* Mo adatom on the terminating Si layer of the C11b MoSi2(112) slab, top atoms shifted to the lowest form found in the cut's own cell: DFT-r2SCAN (remark: not checked against measurements; may depend on the cell's size; uses lower magnetic states in which it wasn't relaxed; this form of the face wouldn't be stable in equilibrium; may not be converged with the cell's size) effective formation energy (against the bulk, stoichiometric crystal at 300 °C) 2.22 eV